DFT results

Formula  Case  Functional  Magnetic moment within the HCl's atomic spheres (at 28.3 fs) [μB]  Magnetic moment within the HCl's atomic spheres (at 56.8 fs) [μB]  Magnetic moment within the HCl's atomic spheres (at 89.8 fs) [μB]  Magnetic moment within the HCl's atomic spheres (at 128.8 fs) [μB]  Magnetic moment within the HCl's atomic spheres (at 170.8 fs) [μB]  Magnetic moment within the HCl's atomic spheres (at 220.3 fs) [μB]
α-cristobalite SiO2(101) with 4.9 single silanols per nm², then modified (added HCl: 4.9 per nm²)  recoil ejection of HCl from the surface, kick along the outward normal to the group HCl as a whole, which has no covalent bonds to the surface and whose H lies 0.34 Å below the highest atom, 1.63 nm² cell at 0 K, one trajectory after a recoil of 0.6858 eV  r²SCAN molecular dynamics  0.00  0.00  0.00  0.00  0.00  0.00